DFT results

scalar-relativistic PBE0 run on isolated Li⁰–O⁰ atom pair, lowest electronic state found, relative to the separate atoms (remark: not checked against measurements) finished: interaction energy at a separation of 0.05 Å = 5099.5 eV, interaction energy at a separation of 0.07 Å = 3284.5 eV, interaction energy at a separation of 0.1 Å = 1996.3 eV, interaction energy at a separation of 0.125 Å = 1427.3 eV, interaction energy at a separation of 0.15 Å = 1062.7 eV, interaction energy at a separation of 0.2 Å = 631.3 eV
scalar-relativistic MP2 run on an isolated pair of neutral B and K atoms, lowest electronic state found, relative to the separate atoms (remark: not checked against measurements) finished: interaction energy at a separation of 0.7 Å = 116.4 eV, interaction energy at a separation of 0.8 Å = 73.31 eV, interaction energy at a separation of 0.9 Å = 45.96 eV, interaction energy at a separation of 1 Å = 29.21 eV, interaction energy at a separation of 1.1 Å = 19.07 eV, interaction energy at a separation of 1.2 Å = 12.90 eV
scalar-relativistic MP2 run on isolated Rb⁰–Ru⁰ atom pair, lowest electronic state found, relative to the separate atoms (remark: not checked against measurements) finished: interaction energy at a separation of 0.45 Å = 3367.7 eV, interaction energy at a separation of 0.5 Å = 2403.0 eV, interaction energy at a separation of 0.6 Å = 1327.3 eV, interaction energy at a separation of 0.7 Å = 795.5 eV, interaction energy at a separation of 0.8 Å = 493.3 eV, interaction energy at a separation of 0.9 Å = 305.9 eV
scalar-relativistic r2SCAN run on isolated Nb⁰–Pt⁰ atom pair, lowest electronic state found, relative to the separate atoms (remark: not checked against measurements) finished: interaction energy at a separation of 0.35 Å = 10710.3 eV, interaction energy at a separation of 0.4 Å = 7359.6 eV, interaction energy at a separation of 0.45 Å = 5138.3 eV, interaction energy at a separation of 0.5 Å = 3638.6 eV, interaction energy at a separation of 0.6 Å = 1964.4 eV, interaction energy at a separation of 0.7 Å = 1136.4 eV